compound, system, theory, remark, harmonic wavenumber [cm-1]
amorphous SiO₂ with a surface OH density of 4.1 nm⁻², "band of the Si-O stretch of OH bonded to Hf and Si (one mode per cell) at the reacting site before the step O-H* + O-Hf(OMe)3* → (O)2Hf(OMe)2* + MeOH (earlier: Hf(OMe)4 monomer binds at O-H and loses OMe as MeOH), 1.5 nm² cell", GGA-PBEsol, "such values missed their lab check in r2SCAN+rVV10; one small patch, and a learned potential made the glass", 847